Simulation summary

Task: estimate the r2SCAN ΔSCF on r2SCAN+rVV10 geometries result for a Xe atom (no bond to the surface) of reacted XeF2 (split into Xe (with no bond to the surface) and 2 × F (on Si)) on bare CoSi2(111), ending in a Si-Co-Si trilayer (coverage 0.91 per nm²) (remark: not checked against measurements; other products may be lower).
Answer: Xe 3d5/2 BE shift from Xe with 2 bonded F neighbors in XeF2 vapor (WF of the adsorbate-free surface added) -4.65 eV, xenon 3d5/2 chemical shift (initial-state part, relative to xenon bonded to 2 F in XeF2 vapour, after adding the work function of the surface without adsorbates) -3.13 eV and screening contribution to the Xe 3d5/2 binding energy shift with respect to Xe bound to 2 F in gaseous XeF2, with the work function of the adsorbate-free surface added -1.52 eV